{"compound": "intermediate IM2 in the Sn-O bond-breaking reaction of HF₂⁻(aq) with the SnO₂ model cluster Sn(OH)₂F-OSn(OH)₃", "system": "3 further explicit waters, etchant at 1 mol/L, a path on which the metal first binds the new group; at this point: with the bond whole and a new group other than water on the metal", "method": "B3LYP-D4/C-PCM", "Sn–O distance to the leaving group [Å]": 2.129}